Zn2Ta3N [P4132, cubic], Hf_Ta center, sublattice concentration 1/12
functional: AM05
remark: doubtful: it includes the strain energy of another functional's geometry
energy of substitution: -0.28 eV

hR24-WB3
functional: SevenNet-0 (machine-learned potential)
remark: without LO-TO splitting
top zone-centre optical mode: 888 cm-1

Ta2ZrSi2(100) surface [P4/mbm, tetragonal], 10.3 Å thick film
functional: SOGGA
E_vac − E_F: 4.34 eV

CoCdC2O6 [R-3, rhombohedral], Cl_O center, sublattice concentration 1/24
functional: HSE06
computed ε(lowest unoccupied) − ε(highest occupied): 1.708 eV
net spin magnetisation per cell: 11 μB
maximum site-projected spin moment: 2.741 μB

In2Pt3 [P63/mmc, hexagonal], Bi_In center (site 3 of 3), sublattice concentration 1/16
functional: PBEsol
electronic density of states near the Fermi level (within about 0.4 eV): 0.250 states/eV per atom

Zn2NI [Pnma, orthorhombic], Te_I center, sublattice concentration 1/8
functional: DD-r2SCANH
computed maximum gap around the Fermi energy: 1.773 eV
computed ε(lowest unoccupied) − ε(highest occupied): 1.773 eV
net spin magnetisation per cell: 1 μB
maximum site-projected spin moment: 0.453 μB

Hf3Zr3FeSn2 [P-62m]
functional: PET-OMat-S (machine-learned potential)
heat of formation: -0.35 eV atom⁻¹

SnSr2S3Se [Ama2, orthorhombic], neutral H_i center, 28 atoms/cell
functional: LDA
net spin magnetisation per cell: 1 μB
maximum site-projected spin moment: 0.235 μB

AlN [P42/mnm, tetragonal], Ga_Al center, sublattice concentration 1/32
functional: BEEF-vdW
energy of substitution: 2.04 eV

NiPdY4(001) surface [C2/c, monoclinic], 10.2 Å thick film
functional: AM05
E_vac − E_F: 2.21 eV

Nb2TaSi6 [C222, orthorhombic]
functional: MS-B86bl
remark: doubtful: it includes the strain energy of another functional's geometry
heat of formation: -0.50 eV atom⁻¹

InBiS3 [Pnma, orthorhombic]
functional: r2SCAN+SOC
electron band mass: 0.57 m_e